Computed values

Q: What does harmonic transition-state theory on r2SCAN+rVV10//rev-vdW-DF2 give for the decomposition of adsorbed SiClF3 to adsorbed SiF3 and adsorbed Cl on silicon-terminated HfSi(210) (indexed with b < c < a) (remark: the same calculation in rev-vdW-DF2 missed its lab check on barriers)?
A: The log10 of the rate constant of the forward reaction in s⁻¹ at 200 °C is 10.0, the log10 of the rate constant of the forward reaction in s⁻¹ at 300 °C is 10.4, the log10 of the rate constant of the forward reaction in s⁻¹ at 400 °C is 10.6, the common logarithm of the rate constant of the back reaction in s⁻¹ per site, at 300 °C and unit coverages is -1.2 and the log10 of the reactive sticking probability at 300 °C is -1.2.

Task: estimate the r2SCAN result for Mo migration by the interstitial mechanism in C (Fd-3m) (path: the lowest for long-range travel, charge 0) (remark: this method missed its lab check).
Answer: lowest principal value of the elastic dipole difference, saddle point minus orientation-averaged ground state (positive = expansive) -25.0 eV, ΔP_2 (ΔP_1 ≤ ΔP_2 ≤ ΔP_3), principal values of the saddle-point elastic dipole minus the orientation-averaged ground-state dipole, positive = expansive 7.7 eV and maximum eigenvalue of the elastic dipole difference P_saddle − ⟨P_gs⟩, with ⟨ ⟩ the average over orientations (positive = expansive) 28.9 eV

Task: estimate the LAK ΔSCF on r2SCAN geometries result for a Ga atom (neighbours O at 1.90, 1.94, 1.95, 2.17 and 2.33 Å; H at 1.58 Å; nearest metal Ga at 2.96 Å; 1.58 Å from the defect) at an O vacancy holding one H (charge -1; as H on metal; the missing O was bonded to 4 Ga; nearest metals Ga at 1.4 Å, Ga at 1.8 Å, Ga at 2.3 Å, Ga at 2.5 Å and Ga at 3.3 Å) in amorphous In-Ga oxide (In:Ga = 1:5) (remark: not checked against measurements; a learned potential made the glass; it may ionize in a larger cell; metals trap two of the electrons, and in HSE06 such forms are almost never as stable as charge +1; without the cell's charged background, about 0.2 eV higher per unit of positive charge).
Answer: Ga 2p XPS binding energy shift vs. the mean over Ga atoms in the defect-free film -0.90 eV

Task: estimate the r2SCAN result for B_{Ga}–Cd_{Ga} in α-GaN (charge -1, C1 symmetry, local vibrational mode: the 2nd highest of 7) (remark: may lie within the host's longitudinal optical band).
Answer: fraction of the mode's kinetic energy on one N atom 1.71 Å from the defect B atom 0.05 and vibration angle of the defect's B atom with respect to the c-axis 41 deg

Q: What does PBEsol give for Ta diffusion along the coincidence interface of Ru(0001) with Ta-terminated WC-type TaN(0001) (matched at 16:13 surface cells, rotated by 13.9°, TaN strained by 2.2% and 2.2%) (remark: the same calculation in r2SCAN missed its lab check; an idealized interface)?
A: The energy of substitutional Ta above the most favourable Ta configuration there is 0.00 eV.

Q: What does rev-vdW-DF2 give for BH3(ads) → BH2(ads) + H(ads) on Mo(110) at a N(CH3)2 precoverage of 4.5 nm⁻² (lateral cell area: 1.12 nm²) (remark: not checked against measurements; the layer rearranges into a higher form than its reference, and a lower one may exist)?
A: The reaction energy E_rxn, non-interacting separate adsorbates is -0.25 eV.

Q: What does r2SCAN give for Ag on Pd's site in Pd2Si (P-62m) (the lowest of the inequivalent sites)?
A: The Bader charge on Ag is 0.12 e, the Ag magnetic moment is 0 μ_B, the defect relaxation volume is 2.9 Å^3, the d_min(Ag-Si) is 2.67 angstrom and the d_min(Ag-Pd) is 2.79 angstrom.

Q: What does DD-PBE0 give for O-site N in amorphous Ga-Zn mixed oxide ([Ga]:[Zn] = 5:1) (remark: a learned potential made the glass; not checked against measurements, and a related check on crystals missed; a single hole may be bound too weakly)?
A: The site-to-site σ of the effective U is 0.52 eV.

Task: estimate the HSE06 result for the point defect Ta_{Hf} in HfO4Zr (No. 7) (total magnetic moment 2 μB for q = -1 and 1 μB for q = -2) (remark: one charge is never the lowest (negative U); such values missed their lab check).
Answer: Franck–Condon relaxation energy in charge state -1 after a vertical transition from charge state -2 1.59 eV, S_HR in charge state -1, from the geometry of charge state -2 64, energy of the effective phonon mode at charge -1, 1D configuration coordinate for the -1/-2 transition 22 meV and energy of the effective phonon mode at charge -2, 1D configuration coordinate for the -1/-2 transition 22 meV

Task: estimate the r2SCAN+rVV10 on rescaled rev-vdW-DF2 geometries result for a single Rh-on-Al antisite defect 4.3 Å under the RhAl(110) surface with Al/Rh termination (remark: the same calculation in rev-vdW-DF2 missed its lab check on pure metals).
Answer: substitutional energy of Rh at the Al site (μ_Rh and μ_Al from the pure solids) 3.37 eV

Q: What does r2SCAN with a full core hole give for an O atom (neighbours Ga at 1.91 Å (which has 4 O), Zn at 2.08 Å (4 O), In at 2.25 Å (5 O), In at 2.31 Å (5 O); 2.26 Å from the defect) at an O vacancy (charge +2; the missing O was bonded to 1 In and 2 Ga; nearest metals In at 2.2 Å, Ga at 2.2 Å, Ga at 2.3 Å, In at 3.4 Å and Zn at 3.4 Å) in a-InGaZnO (In:Ga:Zn = 2:3:1) (broadening of 1 eV, energy axis shifted so the ZnO peak matches experiment) (remark: not checked against measurements; a learned potential made the glass)?
A: The σ_peak (O K-edge absorption, 1st of 2 peaks) is 1.00 Mb and the O K-edge absorption cross section at the 2nd of 2 peaks is 0.78 Mb.

Task: estimate the harmonic transition-state theory on r2SCAN+rVV10//rev-vdW-DF2 result for the decomposition of surface-bound BH2F to surface-bound BHF and hydrogen adatom on Rh(100) (remark: the same calculation in rev-vdW-DF2 missed its lab check on barriers; no saddle, as the path falls straight to the products; further bonds break past the saddle).
Answer: log10 of the rate constant of the forward reaction in s⁻¹ at 200 °C 12.2, log10 of the rate constant of the forward reaction in s⁻¹ at 300 °C 12.2, log10 of the rate constant of the forward reaction in s⁻¹ at 400 °C 12.2, common logarithm of the rate constant of the back reaction in s⁻¹ per site, at 300 °C and unit coverages -1.5 and log10 of the reactive sticking probability at 300 °C -0.5

Q: What does r2SCAN give for ZnO (P63mc) with Ce on 2.78% of the Zn sites (1.2×10²¹ cm⁻³) (periodic array of neutral dopants, at the undoped r2SCAN lattice, site symmetry m, no spin-orbit coupling) (remark: the same calculation in HSE06 missed its lab check; another form is close in energy, and other methods may prefer it)?
A: The increase in the optical gap ΔE_g,opt (undoped host, rigid bands, equal electron density) is 1.353 eV, the optical effective mass of the undoped host in the rigid-band approximation at the same electron concentration is 0.470 mₑ and the unscreened plasmon energy of the undoped host at matched electron density in the rigid-band approximation (RBA) is 1.86 eV.

Q: What does detailed balance with unit sticking on r2SCAN+rVV10//rev-vdW-DF2 give for HfCp2Cl2 adsorbed on Hf/N-terminated HfN(100) (remark: the same calculation in rev-vdW-DF2 missed its lab check on binding energies)?
A: The log10 k_des (s⁻¹) at 200 °C is -6.3, the log10 k_des (s⁻¹) at 300 °C is -2.2 and the log10 k_des (s⁻¹) at 400 °C is 0.6.

Q: What does optB88-vdW//rev-vdW-DF2 give for the surface reaction BH3_ads → BH2_ads + H_ads on Ir(211) with 3.7 × 10¹⁴ cm⁻² of preadsorbed B (lateral cell area: 1.09 nm²) (remark: the same calculation in rev-vdW-DF2 missed its lab check on clean surfaces' barriers; a bond is so stretched that an adsorbate may be little more than its pieces; an adsorbed state may be short-lived; no saddle was found on the path; the top lies below the separated reactants or products)?
A: The activation energy along the proposed path, from the adsorbed reactant is 0.10 eV.

Q: What does r2SCAN give for an O atom (bonded to 1 In and 2 Ga; 2.84 Å from the defect) at an O vacancy holding one H (charge -1; as H on metal; the missing O was bonded to 1 In, 1 Ga and 2 Zn; nearest metals Ga at 1.7 Å, Zn at 1.9 Å, Zn at 1.9 Å, In at 2.6 Å and Ga at 3.2 Å) in amorphous In-Ga-Zn oxide (In:Ga:Zn = 4:2:3) (remark: not checked against measurements; a learned potential made the glass; metals trap two of the electrons, and in HSE06 such forms are almost never as stable as charge +1; without the cell's charged background, about 0.2 eV higher per unit of positive charge; with the core hole its sign may differ)?
A: The ΔE_B(O 1s, initial state) with respect to the pristine-film O average is 0.18 eV and the defect-induced initial-state shift in the O 1s binding energy of the same atom is -0.23 eV.